Formula	Symmetry	System	Theory	Remark	⁹¹Zr isotropic hyperfine coupling constant [MHz]
monoclinic ZrO₂	P2₁/c	Os_Zr center, charge 0, spin 1, about C1 symmetry, nucleus: Zr with 7 O at 2.04 to 2.31 Å, 3.41 Å from the atom with the most spin	PBEsol on HSE06 geometries	hardly checked against measurements for such a metal; the isotropic part is numerically unsure by about 3 MHz; the isotropic part lacks core polarization	-7.61